Calculated properties

Formula & Space group & Case & Functional & Remark & Result & experimental value \\
\hline
MgZn$_2$CdO$_4$ & Pm & - & PBEsol+D3 & - & calculated band gap 0.9 eV & - \\
(10-10)-oriented wurtzite BN surface & - & 4.4 Å thick film & DFT-PBE & - & IP 5.8 eV & - \\
(11-20)-oriented 2H-SiC surface & - & 6.2 Å slab, dangling bonds saturated with H & HSE06@PBE & - & calculated band gap 4.4 eV & bulk SiC (2H, P63mc): band gap 3.2 eV \\
Cd$_2$HgZnS$_4$ & P3m1 & As substitutional on S (next to 3 Cd and 1 Hg), with 6.25% arsenic & DFT-HSE06 & doubtful & calculated largest energy gap near the Fermi level 1.189 eV; net spin magnetisation per cell 0.000 μB; maximum atom-resolved spin moment 0.000 μB & - \\